DFT-PBEsol predicts that NiCu [P-6m2] has an E_form of 0.0 eV per atom. DFT-PBEsol predicts that LaCuCoGe2 [I-4m2] has an E_form of -0.6 eV per atom.